DFT results

[TM] ordered SnS₀.₂Se₀.₆Te₀.₂ (R3m) (remark: doubtful: the gap is so narrow that the bands may be inverted): electron effective mass m* = 0.13 m_e
[optB86b-vdW] FeCu₂Al₄ (I4/mmm): theoretical electronic band gap = 0.00 eV
[DFT (PBEsol)] ordered Sc₀.₅Ga₀.₂₅Al₀.₂₅N (I-4) (remark: without LO-TO splitting): highest Γ-point phonon frequency = 642 1/cm
[r2SCAN meta-GGA] Nb₆CN₂ (P-31m): DOS near EF (about ±0.2 eV) = 0.336 states/eV per atom
[PET-OMat-S (machine-learned potential)] Fe₉Ge (C2/m), at 10 GPa: average volume per atom = 10.4 Å³ per atom
[MS2] TaRuAl (I4mm): enthalpy of formation = -0.45 eV per atom
[Tersoff (force field)] GeSi2 (P-3m1), +1% biaxial strain in the (0001) plane: average volume per atom = 21.2 Å³ per atom
[GW (G₀W₀@HSE06)] Ca₆Se₃O₂ (C2/m): theoretical electronic band gap = 1.43 eV
[MACE-MPA-0 (machine-learned potential)] ordered In₀.₂₅Ga₀.₂₅Al₀.₅Sb (Cm) (remark: without LO-TO splitting): highest Γ-point phonon frequency = 289 1/cm
[MS0] Zr₂As₂O (C2/m): DOS near EF (about ±0.2 eV) = 0.169 states/eV per atom
[AM05] Ba2Cu3Se5 (Cmmm): DOS near EF (about ±0.2 eV) = 0.341 states/eV per atom
[MACE-MPA-0 (machine-learned potential)] La₃YAs₄ (Cmmm), on the lattice of La3YSb4: frequency of the lowest Γ-point optical mode (negative values denote imaginary frequencies) = 47.63 1/cm